DFT results

harmonic transition-state theory on r2SCAN+rVV10//rev-vdW-DF2 predicts that the surface reaction (CH$_{3}$)$_{3}$CNH$_{2}$_ads → CH$_{3}$C(CH$_{2}$)(CH$_{3}$)NH$_{2}$_ads + H_ads on single-crystal Rh(111) (remark: the same calculation in rev-vdW-DF2 missed its lab check on barriers; the slab's lower magnetic state isn't used) has a log10 of the forward rate constant in s⁻¹ (200 °C) of 7.3, a log10 of the forward rate constant in s⁻¹ (300 °C) of 8.2, a log10 of the forward rate constant in s⁻¹ (400 °C) of 8.9, a log10 of the backward rate constant in s⁻¹ (300 °C, per site at unit coverages) of 6.9 and a log10 of the reaction probability per collision from the gas (300 °C) of 0.0.
harmonic transition-state theory on RPBE//rev-vdW-DF2 predicts that the reaction CH4* → CH3* + H* on Ru(10-11) (remark: the reactant is unbound in this method, so this means little) has a log10 of the forward rate constant in s⁻¹ (200 °C) of 5.1, a log10 of the forward rate constant in s⁻¹ (300 °C) of 6.2 and a log10 of the forward rate constant in s⁻¹ (400 °C) of 7.0.
harmonic transition-state theory on rev-vdW-DF2 predicts that the surface reaction BN(CH$_{3}$)$_{2}$_ads → N(CH$_{3}$)$_{2}$_ads + B_ads on single-crystal Mo(111) (remark: this method missed its lab check on barriers) has a log10 of the forward rate constant in s⁻¹ (200 °C) of 2.1, a log10 of the forward rate constant in s⁻¹ (300 °C) of 4.1 and a log10 of the forward rate constant in s⁻¹ (400 °C) of 5.5.
harmonic transition-state theory on rev-vdW-DF2 gives the reaction CH$_{2}$CH(CH)O* + O* → CHCH(CH)O* + OH* on the Ir(211) surface (remark: this method missed its lab check on barriers) a log10 of the forward rate constant in s⁻¹ (200 °C, per site at unit coverages) of -2.3, a log10 of the forward rate constant in s⁻¹ (300 °C, per site at unit coverages) of 0.4, a log10 of the forward rate constant in s⁻¹ (400 °C, per site at unit coverages) of 2.3 and a log10 of the backward rate constant in s⁻¹ (300 °C, per site at unit coverages) of -1.1.